According to DFT-r2SCAN, orthorhombic As23Ga23Sn2 (Pmm2) has an atomic volume of 23.3 Å3/atom.

According to DFT-r2SCAN, rhombohedral N16Sc6Ti7Zr3 (R-3m) (without spin polarization) has an atomic volume of 10.6 Å3/atom.